Mo(CH2CCH2)Cp(CO)2 adsorbed on Mo(321) was studied in rev-vdW-DF2, where its net atoms-in-molecules (AIM) charge of the adsorbate equals -3.20 e, its adsorbate-induced work function change, one adsorbate per 1.67 nm² equals -0.54 eV and its maximum harmonic vibrational wavenumber of the adsorbate equals 3161 cm^-1.
Within transition-state theory on optB88-vdW//r2SCAN+rVV10 (no better than guessing on published processes), the initial uptake of bis(tert-butylimido)bis(dimethylamido)molybdenum with no inhibitor on a-Si<sub>3</sub>N<sub>4</sub> (4.3 NH<sub>2</sub>/nm², 4.3 NH/nm²) vs. a-SiO<sub>2</sub> (4.1 OH/nm²) (precursor partial pressure 10 Pa) (remark: r2SCAN+rVV10 missed its lab check on sticking probabilities; first steps on ideal surfaces, not a film's selectivity; one patch of a glass that a learned potential made; the slab has a lower form; this approach missed its lab check on selectivity; uptake on SiO2 may be too high) is found to have a log10 of the uptake selectivity for Si<sub>3</sub>N<sub>4</sub> over SiO<sub>2</sub> (ratio of rates) at 150 °C of -2.8, a log10 of the uptake selectivity for Si<sub>3</sub>N<sub>4</sub> over SiO<sub>2</sub> (ratio of rates) at 250 °C of -4.0 and a log10 of the uptake selectivity for Si<sub>3</sub>N<sub>4</sub> over SiO<sub>2</sub> (ratio of rates) at 350 °C of -4.8.
Within HSE06, Pt on Ga's site in β-Ga2O3 [C2/m] (in its lowest form at each charge) (remark: the supercell may bias an open shell's anisotropy; not checked against measurements) is found to have a formation energy relative to the unstrained crystal at -1.5% hydrostatic volume strain, defect charge 0 of 103 meV, a formation energy relative to the unstrained crystal at +1.5% hydrostatic volume strain, defect charge 0 of -100 meV, a ΔE<sub>form</sub> (-2% biaxial strain, (001) plane, q = 0) of 210 meV, a ΔE<sub>form</sub> (+2% biaxial strain, (001) plane, q = 0) of -219 meV, a strain-induced shift in formation energy for charge state q = 0, uniaxial stress along [100], ε = -1% of -1 meV and a strain-induced shift in formation energy for charge state q = 0, uniaxial stress along [100], ε = +1% of 2 meV.
A complex of Hf substituting for Si and a H interstitial defect (Hf<sub>Si</sub>–H<sub>i</sub>) in α-quartz SiO<sub>2</sub> [P3<sub>2</sub>21] (charge 0, spin 1/2, about C1 symmetry, nucleus: O with 2 Si at 1.61 Å, 2.53 Å from the atom with the most spin) was studied in HSE06 (remark: this charge is never the stable one), where its net p-electron spin within the atom's projector augmented-wave sphere equals 0.012 electrons.